{"formula": "chlorine incorporated in place of oxygen in an amorphous InGaZnO4 network quenched at 270 kelvin per picosecond", "case": "on a fourfold-coordinated O site with Ga (1.90, 2.04 Å) and In (2.12, 2.30 Å) neighbors in the defect-free host", "xc": "HSE06 (relaxed in HSE06)", "remark": "a learned potential made the glass; not checked against measurements; one site in one model; includes a lasting rearrangement of the glass", "Fermi level, counted upwards from the conduction band minimum, at which the ion takes two electrons and parts into a neutral O vacancy and a distant ion (charge +1) [eV]": 0.26}
{"formula": "substitutional Cl on the O site in amorphous In-Ga-O (In:Ga = 1:2)", "case": "at an O site originally bonded to Ga at 1.79 Å, Ga at 1.83 Å", "xc": "HISS", "remark": "a learned potential made the glass; not checked against measurements; one site in one model", "Fermi level, counted upwards from the conduction band minimum, at which the ion takes two electrons and parts into a neutral O vacancy and a distant ion (charge +1) [eV]": -0.45}
{"formula": "F_O in amorphous In-Ga-Zn-O (In:Ga:Zn = 3:2:1)", "case": "O site originally coordinated by Zn (2.01 Å) and two In (2.04 and 2.10 Å)", "xc": "DD-PBE0", "remark": "a learned potential made the glass; not checked against measurements; one site in one model", "Fermi level, counted upwards from the conduction band minimum, at which the ion takes two electrons and parts into a neutral O vacancy and a distant ion (charge +1) [eV]": 0.24}
{"formula": "F_O in amorphous In-Ga-Zn-O (In:Ga:Zn = 4:2:3)", "case": "where the removed O had bonds to Ga (1.88 Å), Zn (2.05 and 2.06 Å) and In (2.41 Å)", "xc": "r2SCAN", "remark": "a learned potential made the glass; not checked against measurements; one site in one model", "Fermi level, counted upwards from the conduction band minimum, at which the ion takes two electrons and parts into a neutral O vacancy and a distant ion (charge +1) [eV]": 0.77}
{"formula": "F_O in amorphous In-Ga-Zn-O (In:Ga:Zn = 1:1:2)", "case": "on a fourfold-coordinated O site with Zn (1.97, 2.07 Å) and In (2.13, 2.29 Å) neighbors in the defect-free host", "xc": "r2SCAN", "remark": "a learned potential made the glass; not checked against measurements; one site in one model", "Fermi level, counted upwards from the conduction band minimum, at which the ion takes two electrons and parts into a neutral O vacancy and a distant ion (charge +1) [eV]": 0.73}
{"formula": "F_O in amorphous In-Ga-Zn-O (In:Ga:Zn = 2:1:1)", "case": "O site, first coordination shell in the undefected structure: 2 Ga (1.86, 1.90 Å) + 1 In (2.05 Å)", "xc": "HSE06", "remark": "a learned potential made the glass; not checked against measurements; one site in one model; includes a lasting rearrangement of the glass", "Fermi level, counted upwards from the conduction band minimum, at which the ion takes two electrons and parts into a neutral O vacancy and a distant ion (charge +1) [eV]": 0.47}
{"formula": "F_O in amorphous In-Ga-Zn-O (In:Ga:Zn = 2:1:2)", "case": "O site with Ga–O = 1.80 Å, Zn–O = 1.96 Å and In–O = 2.10 Å before defect formation", "xc": "HISS", "remark": "a learned potential made the glass; not checked against measurements; one site in one model", "Fermi level, counted upwards from the conduction band minimum, at which the ion takes two electrons and parts into a neutral O vacancy and a distant ion (charge +1) [eV]": -0.11}
{"formula": "substitutional F on the O site in amorphous In-Zn-O (In:Zn = 1:2)", "case": "at an O site originally bonded to Zn at 1.93 Å, Zn at 2.07 Å, Zn at 2.07 Å, Zn at 2.15 Å, Zn at 2.16 Å", "xc": "r2SCAN", "remark": "a learned potential made the glass; not checked against measurements; one site in one model", "Fermi level, counted upwards from the conduction band minimum, at which the ion takes two electrons and parts into a neutral O vacancy and a distant ion (charge +1) [eV]": 0.93}